First-principles data

At the PET-OMat-S (machine-learned potential) level, V4CrNi3 in P4/mmm, #123 (remark: without LO-TO splitting) shows a highest zone-center phonon of 299 cm-1.
At the HSE06 hybrid DFT level, scheelite LuNbO4 (biaxially strained by +2.4% in the (001) plane, cell otherwise fixed) shows a calculated band gap of 5.4 eV.
At the PET-OMat-S (machine-learned potential) level, Sr3Zn6Al3PbGe2 in Fmm2, #42 shows a shear modulus (Hill average) of 27.47 GPa, a Young's modulus (Hill average) of 69.16 GPa, a Poisson's ratio (Hill average) of 0.259, a longitudinal speed of sound in a polycrystal of 3.931 km/s, a transverse speed of sound in a polycrystal of 2.243 km/s and an elastic Debye temperature of 264.6 K.
According to SevenNet-0 (machine-learned potential), La4In5Se13 in Pbam has a lowest optical phonon at the zone centre (negative if imaginary) of -30.08 cm⁻¹.
At the HSE06+D3 level, In4Ga2Se5S in P3m1, #156 (pressurized to 6 GPa) shows a calculated band gap of 1.4 eV.
According to MS-PBEl, Hf2MoC2N in Imm2, #44 (remark: doubtful: it includes the strain energy of another functional's geometry) has a formation energy of -0.8 eV/atom.
According to MACE-MPA-0 (machine-learned potential), Nb2Rh2In in I4/mmm, #139 has a shear modulus (Hill average) of 33.19 GPa, a Young's modulus (Hill average) of 91.08 GPa, an elastic constant C11 of 183.5 GPa, an elastic constant C12 of 156.8 GPa, an elastic constant C13 of 113.0 GPa and an elastic constant C33 of 102.4 GPa.
According to HSE06+D3, SeOH2 in Pca21, #29 has a lattice constant a of 4.323 Å, a lattice constant b of 7.069 Å, a lattice constant c of 7.026 Å, a density of 3.001 g/cm³, a mean distance to the nearest neighbour of 1.232 Å and a shortest distance from Se to its first shell of neighbours of 1.478 Å.
At the HSE06 hybrid DFT level, SrCoPdO6 in P-31m, #162 shows a magnetic moment of 0.1 μB/atom.
At the DFT (PBEsol) level, HgAt2 in I-42d, #122 shows a volume of 42 Å³/atom.
At the PET-OMat-S (machine-learned potential) level, Ag2HgGeSe2Te2 in P1 (P1 order with 50% unlike pairs) shows a transverse speed of sound in a polycrystal of 1.168 km/s and an elastic Debye temperature of 124.7 K.
At the HSE12s level, Ge2Ga2S5 in P-3m1, #164 shows a density of states within about 0.2 eV of the Fermi level of 0.060 states/eV per atom.